Simulation summary

1. BTO [No. 99], tetragonal perovskite structure, in shear on (001) along [010], other stresses relaxed: r2SCAN meta-GGA (remark: in r2SCAN the structure is unstable, or nearly so, even before it's strained) d_min(Ti–O) at peak stress (neighbor pairs of the unstrained lattice) 1.78 Å, longest Ti-O distance at maximum stress among pairs that are neighbours in the undeformed lattice 2.18 Å, d_min(Ba–O) at peak stress (neighbor pairs of the unstrained lattice) 2.71 Å, longest Ba-O distance at maximum stress among pairs that are neighbours in the undeformed lattice 2.92 Å
2. the intermediate in the aqueous cleavage of the Ge-O bond of GeH2(SiH3)-OH (a cluster model of SiGe) by HCl, 3 further explicit waters, etchant at 1 mol/L, its parts already together, associative path; at this point: adduct: B3LYP-D4/C-PCM Ge–O distance to the leaving group 2.347 Å, new-bond length d(Ge–Cl) 2.406 Å, angle between the newly formed bond and the leaving-group bond 178 degrees
3. a-InGaZnO (In:Ga:Zn = 2:2:1), In atom (bonded to 6 O; 3.34 Å from the defect) at interstitial H (charge -1; as a hydroxyl; nearest metals Zn at 2.5 Å, In at 2.7 Å, In at 2.8 Å, Ga at 2.9 Å and Zn at 2.9 Å): LAK on r²SCAN geometries (remark: such values missed their lab check, which had only other elements; a learned potential made the glass; it may ionize in a larger cell; metals trap two of the electrons, and in HSE06 such forms are almost never as stable as charge +1; includes a lasting rearrangement of the glass) ¹¹⁵In quadrupole coupling C_Q (eQV_zz/h) 145 MHz
4. bare Cu(111), reaction Hf(OtBu)4 → Hf(OtBu)3* + OtBu* (Hf(OtBu)4 = tetrakis(tert-butoxo)hafnium) at a full inhibitor layer of aniline (bound by aniline → C6H6N* + ½ H2; 5.4 per nm²), less one molecule per cell,, 1.48 nm² cell, gas at 10 Pa: transition-state theory on optB88-vdW//r²SCAN+rVV10 (remark: not checked against measurements; a surface atom is drawn up, over an unknown barrier; from a constrained structure, not a true saddle; the inhibitors move aside, over an unknown barrier; with estimated vibrations) log10 of the first-order rate constant for reaction of the adsorbed species, in s⁻¹, at 250 °C -26.0
5. SiO2 on Si(110), Si dangling bond (backed by three Si, a centre of the Pb family) near the interface, 1.0 Å into the Si from interface 1: HSE06 hybrid DFT (remark: one site in one model) spin-only total magnetic moment of the supercell, charge state 0 1 μB, nearest-neighbor distance of the Si atom, to Si, charge state 0 2.328 Å, IAO charge of the Si atom, charge state 0 -0.09 e, max. Hirshfeld spin per atom (Si, q = 0) 0.57 μB
6. amorphous SiO2 with 4.1 OH per nm², MoCl5 adsorbed on a full inhibitor layer of (dimethylamino)trimethylsilane (bound by SiMe3(NMe2) + H* → SiC3H9* + C2H7N; 2.8 per nm²), less one molecule per cell,, 1.45 nm² cell: HSE06-D3(BJ)//r²SCAN+rVV10 (remark: not checked against measurements; one patch of a glass that a learned potential made; the slab has a lower form) adsorption energy for molecular (undissociated) adsorption, negative if favorable -0.81 eV
7. aluminum- and cerium-doped Pca2_1 Hf0.5Zr0.5O2 with the two dopants on 12.5% and 6.25% of the cation sites respectively and 3.12% of the O sites vacant for charge compensation, fully relaxed, single Hf13Zr13Al4Ce2O62 SQS: DFT (PBEsol) (remark: not checked against measurements; uncertain, as one strain is very soft) bulk modulus K (VRH) 179 GPa, VRH shear modulus 77 GPa
8. gas-phase reaction Cu(hfac)(vtms) + HF → CuF(vtms) + Hhfac, hfac: hexafluoroacetylacetonato, vtms: vinyltrimethylsilane: PBE0-D3(BJ) (remark: not checked against measurements) ΔrH(298 K) 89.1 kJ mol⁻¹, reaction entropy change at 298 K, 1 bar 58 J/(mol K)
9. gas-phase reaction ZnH(tBu) → Zn + isobutane: PBE0-D3(BJ) (remark: not checked against measurements) ΔrH(298 K) -58.4 kJ mol⁻¹, reaction entropy change at 298 K, 1 bar 111 J/(mol K)
10. wurtzite GaN [P63mc], Ag on Ga's site, net spin 3 μB at charge +1 and 2 μB at charge 0: HSE06 hybrid DFT (remark: such values missed their lab check) energy released on relaxing charge state +1 from the equilibrium geometry of charge state 0 to its own 0.35 eV, SHR in charge state +1, from the geometry of charge state 0 8.2, ħω_eff, charge state q = +1, along the +1/0 configuration coordinate 32 meV, energy released on relaxing charge state 0 from the equilibrium geometry of charge state +1 to its own 0.38 eV, SHR in charge state 0, from the geometry of charge state +1 8.3, ħω_eff, charge state q = 0, along the +1/0 configuration coordinate 34 meV
11. ZnEt2 adsorbed on bare GaAs(110), coverage 0.74 per nm², reacted: split into ZnC2H5 (on As) and C2H5 (on Ga), 1 Zn-C bond opened: rev-vdW-DF2//r²SCAN+rVV10 (remark: the same calculation in r2SCAN+rVV10 missed its lab check; other products may be lower) energy change on reactive adsorption of the gas-phase molecule (negative if exothermic) -1.30 eV
12. formation of surface-bound AlI2 and acac fragments from Al(acac)I2 adsorbed on the Al/Rh-terminated (110) facet of RhAl, acac: acetylacetonate: optB88-vdW//rev-vdW-DF2 (remark: this method puts whole depositions too far uphill; an adsorbate has partly split; a pose with a barely broken bond is lower) ΔE of reaction with adsorbates at infinite separation 1.62 eV
13. amorphous In-Ga-Zn oxide (In:Ga:Zn = 2:1:2), Ga atom (neighbours O at 1.89, 1.95, 1.96 and 2.00 Å; H at 1.69 Å; nearest metal In at 2.96 Å; 1.69 Å from the defect) at an O vacancy holding two H (charge 0; as two H on metals; the missing O was bonded to 2 In, 1 Ga and 1 Zn; nearest metals Zn at 1.9 Å, In at 2.2 Å, Ga at 2.3 Å, In at 2.6 Å and Zn at 3.1 Å): HSE06 on r²SCAN geometries (remark: such values missed their lab check; a learned potential made the glass; includes a lasting rearrangement of the glass) ⁷¹Ga C_Q 21.2 MHz, η (EFG) 0.14
14. gas-phase dissociative ionization e⁻ + Sb(OMe)2 → Sb(OMe)⁺ + OCH3 + 2 e⁻: r²SCAN-D4//ωB97X-D3(BJ) (remark: not checked against measurements) thermodynamic threshold (T = 0 K) 10.46 eV
15. amorphous HfO2 film on a monolayer of MoS2, O atom (bonded to 2 Hf at 1.89 to 2.07 Å with an angle of 144°; 0.0 Å from the defect's centre; 2.0 Å into the amorphous HfO2 from the interface) at an O dangling bond (backed by one Hf) (charge -1; 2.0 Å into the amorphous HfO2 from the interface) in a stack: r²SCAN ΔSCF on HSE06+D3(BJ) geometries (remark: atoms' shifts narrowly missed their lab check; one small model of the interface) ΔEB(O 1s) relative to the same atom in the defect-free system -1.53 eV
16. a shorted capacitor of tetragonal (P4mm) PbTiO3 (001) between Pt(001) electrodes, 16 cation planes thick, ending in TiO2 below and PbO above, fcc Pt strained to fit the film, abrupt single-domain model: LDA on r²SCAN+rVV10 geometries (remark: not checked against measurements) Eup − E_down per unit area -0.60 J m⁻²